Calculated properties

When ScAlCl6 (space group C2) (on the lattice of YAlCl6) is calculated with DD-r2SCANH+SOC, the calculated smallest direct gap is 7.025 eV.

We ran HSE06 on PtPdAgSb (space group F-43m) and found that its formation energy is -0.36 eV/atom.

We ran HSE06 on CdCN2 (space group R-3m) (-0.8% (11-20) biaxial strain) and found that its calculated band gap is 3.62 eV.

When MoN (space group P6_3/mmc) (uniaxial [0001] strain of +1%) is calculated with GGA-PBEsol (remark: without LO-TO splitting), the highest zone-center phonon frequency is 601 cm-1.